When rhombohedral platinum monoboride (PtB) in R3̄m is calculated with r2SCAN, the volumetric mass density is 14.69 g cm⁻³, the E_compound − E_competing phases is 13 meV atom⁻¹, the cohesion energy is 6.14 eV per atom and the DOS at EF is 0.19 per eV per atom. Measurements on PtB (P63/mmc) find a density of 17.253 g/cm³ (X-ray). We ran r2SCAN+U on monoclinic CaNi₇Al₁₆O₃₂ in Cm and found that its volumetric mass density is 4.30 g cm⁻³ and its E_compound − E_competing phases is 69 meV atom⁻¹.